Simulation summary

Sr8Mn4Ge7SiO4S24 (Cm)
functional: r2SCAN
formation energy per atom: -1.5 eV atom⁻¹

LiPSn (#166)
functional: HSE06
theoretical bandgap energy: 0.0 eV

Ca24Co5ScO36 (P-3)
functional: r2SCAN+U
formation energy per atom: -2.8 eV atom⁻¹

rutile SnO2 (P42/mnm)
functional: r2SCAN
hydrogenic donor binding energy: 28.4 meV
aB* of a hydrogen-like donor: 22.7 angstrom
ε_static (point-charge screening): 11.1

BaTi₆O₁₃ (barium hexatitanate) (#2), Tl_Ti
functional: r2SCAN, against HSE06's band edges
donor ionization energy: 3.08 eV
acceptor ionisation energy (EA − EV): 1.23 eV
depth of the deepest CTL from the closest band edge: 1.23 eV

TiTe₃ (titanium tritelluride) (#11), (100) face
functional: r2SCAN+D4
specific surface energy: 0.2 J/m²

BiIn₃Te₃ (#8), (113̄) face
functional: r2SCAN+rVV10
specific surface energy: 0.4 J/m²

S₄Tl₄Zr (#2)
functional: r2SCAN+rVV10
magnetic moment: 0.0 μB/atom

Fe₇O₁₈Ti₅ (#1)
functional: r2SCAN+U
K0: 189 GPa

CoSiTm (#129)
functional: r2SCAN
elongation of the Wulff polyhedron: 1
equilibrium morphology flatness: 1.867
surface area fraction of the dominant form on the equilibrium crystal shape: 42 %
area-weighted mean surface energy from the Wulff construction: 1.35 J/m²
formation energy of a 5-nanometer particle: -0.546 eV atom⁻¹
particle sphericity from the Wulff construction: 0.87

Mn2TiSe6 (P-3m1)
functional: r2SCAN+rVV10
elongation of the Wulff polyhedron: 1
equilibrium morphology flatness: 3.53
surface area fraction of the dominant form on the equilibrium crystal shape: 60 %
area-weighted mean surface energy from the Wulff construction: 0.36 J/m²
formation energy of a 5-nanometer particle: -0.807 eV atom⁻¹
particle sphericity from the Wulff construction: 0.71

Mg₃TeO₆ (magnesium orthotellurate) (#148)
functional: HSE06
formation energy per atom: -2.2 eV atom⁻¹

FeO₆PdSr₂ (#148)
functional: r2SCAN
magnetic moment: 0.0 μB/atom

Hf₅NiSn₃ (#193), (0001) face, spin polarization neglected
functional: LDA
work function φ: 3.9 eV

ordered Bi₂Se₀.₅S₂.₅ (#12), Agᵢ
functional: r2SCAN+rVV10, against HSE06's band edges
depth of the deepest CTL from the closest band edge: 0.28 eV

AlGaO₆Te (#102)
functional: HSE06
theoretical lowest direct bandgap: 3.80 eV

ScSi₅Sn₁₈Zr₃₀ (#166)
functional: r2SCAN
largest local moment: 0.67 μ_B
magnetisation μ0M: 0.00 T
absolute spin polarisation at the Fermi level: 0.00 %
E(lowest non-FM order) − E(FM): -6 meV per magnetic atom

BiGa₂Sb (#122)
functional: r2SCAN+rVV10
elastic shear modulus: 30 GPa
Young's modulus (Y): 75 GPa

La2SbO (P4/nmm), (001) surface
functional: r2SCAN
work function φ: 1.8 eV

CoRe₅ (#65)
functional: r2SCAN
elastic shear modulus: 168 GPa
Young's modulus (Y): 436 GPa

Al₄As₄SeZn (#160)
functional: r2SCAN+rVV10
crystallographic density Dx: 4.04 g/cm^3
energy above the lowest-energy combination of other phases: 3 meV per atom
cohesive energy of the solid: 3.81 eV atom⁻¹

AsGePZn (#9)
functional: r2SCAN
theoretical lowest direct bandgap: 1.19 eV

BiCrO3 (Pnma), (100) surface
functional: HSE06, as a correction to r2SCAN+U+rVV10
remark: about 0.8 eV less on a face of like energy
HSE06 depth of the valence band maximum below the vacuum level: 5.81 eV
electron affinity (EA) from the HSE06 hybrid functional: 2.49 eV

Bi3O3S (R-3)
functional: r2SCAN
formation energy per atom: -0.9 eV atom⁻¹